DFT results

formula  space group  system  method  remark  result
orthorhombic Ni2InSb(010) slab  Pmn21, orthorhombic  12.2 Å film  GGA-PBEsol  -  mean NN distance 2.521 Å; vertical distance between the film's topmost and bottommost nuclei 11.45 Å; smallest interatomic separation 2.439 Å
monoclinic InSbTe3  C2/m, monoclinic  freestanding sheet, 1 layer  PBE+D3(BJ)  -  mean NN distance 2.961 Å; z_max − z_min of the atomic positions 7.248 Å; lattice constant a 4.259 Å; unit-cell parameter b 7.235 Å
SnF2  Fm-3m  (111) surface, 10.0 Å film  GGA-PBEsol  -  mean NN distance 2.386 Å; vertical distance between the film's topmost and bottommost nuclei 7.588 Å; smallest interatomic separation 2.366 Å
orthorhombic Fe3Co2Ni(100) slab  Cmmm, orthorhombic  5.7 Å film  GGA-PBEsol  -  mean NN distance 2.406 Å; vertical distance between the film's topmost and bottommost nuclei 3.908 Å; smallest interatomic separation 2.377 Å
hcp elemental lead(0001) slab  P63/mmc, hexagonal  11.7 Å film  GGA-PBE  -  mean NN distance 3.448 Å; vertical distance between the film's topmost and bottommost nuclei 8.723 Å; smallest interatomic separation 3.448 Å
orthorhombic Mn2GaSi(100) slab  Pmn21, orthorhombic  5.8 Å film  GGA-PBE  -  mean NN distance 2.446 Å; vertical distance between the film's topmost and bottommost nuclei 4.658 Å; smallest interatomic separation 2.346 Å
Hf2ZrS6  -  freestanding sheet  GGA-PBEsol  -  mean NN distance 2.528 Å; z_max − z_min of the atomic positions 2.899 Å; lattice constant a 3.606 Å; unit-cell parameter b 18.73 Å; mean nearest-neighbour (NN) distance of sulfur for a coordination number of 3 2.534 Å
tetragonal CeAgSb2(100) slab  P4/nmm, tetragonal  6.5 Å film  GGA-PBEsol  -  mean NN distance 2.934 Å; vertical distance between the film's topmost and bottommost nuclei 4.583 Å; smallest interatomic separation 2.738 Å
trigonal CuZnO2(11-20) slab  P3m1, trigonal  4.8 Å film  GGA-PBEsol  -  mean NN distance 1.863 Å; vertical distance between the film's topmost and bottommost nuclei 3.253 Å; smallest interatomic separation 1.822 Å
ThOSe  P4/nmm  (100) surface, 4.0 Å film  r²SCAN  -  mean NN distance 2.536 Å; vertical distance between the film's topmost and bottommost nuclei 3.230 Å; smallest interatomic separation 2.324 Å
orthorhombic InAlAsSb(110) slab  P2221, orthorhombic  8.8 Å film  GGA-PBE  -  mean NN distance 2.586 Å; vertical distance between the film's topmost and bottommost nuclei 7.541 Å; smallest interatomic separation 2.471 Å
FeB-type YNi  Pnma  (010) surface, 6.2 Å film  GGA-PBE  -  mean NN distance 2.622 Å; vertical distance between the film's topmost and bottommost nuclei 3.978 Å; smallest interatomic separation 2.446 Å
monoclinic Hf5ZrN6(100) slab  C2/m, monoclinic  13.5 Å film  r²SCAN  -  mean NN distance 2.204 Å; vertical distance between the film's topmost and bottommost nuclei 11.54 Å; smallest interatomic separation 2.105 Å
L12 Pt3Ni(111) slab  Pm-3m, cubic  4.5 Å film  GGA-PBE  not the ground state  mean NN distance 2.664 Å; vertical distance between the film's topmost and bottommost nuclei 2.266 Å; smallest interatomic separation 2.664 Å
trigonal MgCdS2(11-20) slab  P3m1, trigonal  6.1 Å film  r²SCAN  -  mean NN distance 2.420 Å; vertical distance between the film's topmost and bottommost nuclei 4.435 Å; smallest interatomic separation 2.370 Å
rhombohedral LiInAsCl(11-20) slab  R3m, rhombohedral  8.4 Å film  GGA-PBEsol  -  mean NN distance 2.456 Å; vertical distance between the film's topmost and bottommost nuclei 7.278 Å; smallest interatomic separation 2.369 Å
fluorite-type barium dichloride(111) slab  -  4.3 Å film  GGA-PBE  -  mean NN distance 3.218 Å; vertical distance between the film's topmost and bottommost nuclei 2.239 Å; smallest interatomic separation 3.218 Å
monoclinic TiSnS2Se2  P2/m, monoclinic  freestanding sheet, 2 layers  PBE+D3(BJ)  -  mean NN distance 2.519 Å; z_max − z_min of the atomic positions 9.152 Å; avg. interlayer spacing 5.892 Å
hexagonal MoRuN2(11-20) slab  P63/mmc, hexagonal  4.3 Å film  GGA-PBE  -  mean NN distance 2.035 Å; vertical distance between the film's topmost and bottommost nuclei 2.766 Å; smallest interatomic separation 2.018 Å
tetragonal Na2ClF(110) slab  P4/mmm, tetragonal  8.0 Å film  GGA-PBE  -  mean NN distance 2.474 Å; vertical distance between the film's topmost and bottommost nuclei 5.859 Å; smallest interatomic separation 2.269 Å
monoclinic zirconium titanate (ZrTiO4)  C2/m, monoclinic  (001) surface plane, 12.9 Å film  GGA-PBEsol  -  mean NN distance 1.896 Å; vertical distance between the film's topmost and bottommost nuclei 12.62 Å; smallest interatomic separation 1.619 Å
orthorhombic Ti2Mo2CN(100) slab  Imm2, orthorhombic  4.2 Å film  GGA-PBEsol  -  mean NN distance 2.027 Å; vertical distance between the film's topmost and bottommost nuclei 2.573 Å; smallest interatomic separation 1.964 Å
tetragonal Ru2PtNi(110) slab  P4mm, tetragonal  7.6 Å film  GGA-PBE  -  mean NN distance 2.539 Å; vertical distance between the film's topmost and bottommost nuclei 5.724 Å; smallest interatomic separation 2.506 Å
cubic NaAgO(110) slab  F-43m, cubic  9.9 Å film  GGA-PBEsol  -  mean NN distance 2.243 Å; vertical distance between the film's topmost and bottommost nuclei 8.218 Å; smallest interatomic separation 2.067 Å
monoclinic WMoSi4(100) slab  C2/m, monoclinic  3.9 Å film  GGA-PBEsol  -  mean NN distance 2.491 Å; vertical distance between the film's topmost and bottommost nuclei 2.451 Å; smallest interatomic separation 2.451 Å
rhombohedral Pb4SnSe4Te(11-20) slab  R3m, rhombohedral  4.3 Å film  GGA-PBEsol  -  mean NN distance 2.808 Å; vertical distance between the film's topmost and bottommost nuclei 2.338 Å; smallest interatomic separation 2.714 Å
trigonal HfTiN2(10-10) slab  P-3m1, trigonal  8.0 Å film  GGA-PBE  -  mean NN distance 2.145 Å; vertical distance between the film's topmost and bottommost nuclei 6.556 Å; smallest interatomic separation 2.078 Å
rhombohedral V2CO(11-20) slab  R-3m, rhombohedral  8.7 Å film  LDA  -  mean NN distance 1.957 Å; vertical distance between the film's topmost and bottommost nuclei 7.548 Å; smallest interatomic separation 1.925 Å
α-rubidium tetrafluoroaluminate(100) slab  P4/mbm, tetragonal  10.4 Å film  GGA-PBE  -  mean NN distance 1.980 Å; vertical distance between the film's topmost and bottommost nuclei 9.952 Å; smallest interatomic separation 1.753 Å
Sn2Si3CGe4  Cm  (010) surface, 7.8 Å film  GGA-PBE  -  mean NN distance 2.264 Å; vertical distance between the film's topmost and bottommost nuclei 7.231 Å; smallest interatomic separation 1.797 Å
monoclinic TaSnTe4  P2/m, monoclinic  freestanding sheet, 2 layers  PBE+D3(BJ)  -  mean NN distance 2.812 Å; z_max − z_min of the atomic positions 9.901 Å; avg. interlayer spacing 6.381 Å
orthorhombic AuCuSn8(010) slab  C222, orthorhombic  5.8 Å film  GGA-PBEsol  -  mean NN distance 2.720 Å; vertical distance between the film's topmost and bottommost nuclei 2.752 Å; smallest interatomic separation 2.706 Å